Calculated properties

gaseous ScCl3(PH3)⁻, doublet, anion of: trichloro(phosphine)scandium / ωB97X-D3(BJ) / Hirshfeld spin population on the phosphine ligand: 0.13
gaseous Ru(CO)2(PH3)⁺, doublet, cation of: dicarbonyl(phosphine)ruthenium / ωB97X-D3(BJ) / Hirshfeld spin population on the phosphine ligand: 0.01
gaseous LaCl3(PH3)⁻, doublet, anion of: trichloro(phosphine)lanthanum / ωB97X-D3(BJ) / Hirshfeld spin population on the phosphine ligand: 0.14